Calculated properties

We ran r2SCAN+rVV10 on orthorhombic TlSrCl3 (Cmcm, No. 63) and found that its magnetization M is 0.00 μ_B/atom.
We ran HSE06 on tetragonal BeZnGe2As4 (I-42m, No. 121) and found that its heat of formation is -0.22 eV per atom.
When ScRu2 (P63/mmc) is calculated with r2SCAN, the shear modulus of elasticity is 54 GPa and the modulus of elasticity in tension is 148 GPa.
We ran r2SCAN on orthorhombic KAlSb4 (Pnma, No. 62) and found that its shear modulus of elasticity is 17 GPa and its modulus of elasticity in tension is 41 GPa.